r²SCAN run on a-InGaZnO₄ at a low density of 4.75 g/cm³, In atom (bonded to 4 O; to 5 O without the defect; 2.32 Å from the defect) at an O vacancy (charge +2; the missing O was bonded to 1 In, 1 Ga and 1 Zn; nearest metals In at 2.3 Å, Zn at 2.4 Å, Ga at 2.7 Å, Zn at 2.9 Å and Zn at 3.5 Å) (remark: such values missed their lab check, which had only other elements; a learned potential made the glass; includes a lasting rearrangement of the glass) finished: ¹¹⁵In NMR quadrupolar coupling parameter C_Q = 610 MHz, electric-field-gradient (EFG) asymmetry η = 0.21